{"formula": "cubic SrMnO3", "case": "double counting: fixed, kelvin: 600", "xc": "PBEsol+DMFT at 600 K with a fixed double counting, paramagnetic", "lasting local moment by DMFT [μB]": 2.8, "instantaneous local moment by DMFT [μB]": 3.09}